Calculated properties

When a missing nitrogen atom with 2 added hydrogen atoms near the Si(001)/Si$_{3}$N$_{4}$ interface (within non-crystalline Si$_{3}$N$_{4}$, 3.7 Å from interface no. 1) is calculated with HSE06 (remark: one site in one model; the defect moves or rebonds away from this site; not checked against measurements), the binding energy (positive if bound) relative to 2 separate atoms of interstitial H 4.3 Å into the amorphous Si3N4 (Fermi level at the CBM of Si) is 1.40 eV.